* Sr₃Zn₃Ge₂ (Cmcm, #63): DFT-r2SCAN imaginary part of the interband dielectric function at 3 eV 9.6, imaginary part of the interband dielectric function at 5 eV 5.1
* Rb3NaTiO4 (P21/c): r2SCAN shifted to the HSE06 gap refractive index n (λ → ∞) 1.71, ε∞ 2.91, real refractive index (589 nm) 1.73, double refraction at long wavelengths 0.010, Δn(589 nm) 0.011, constringence 37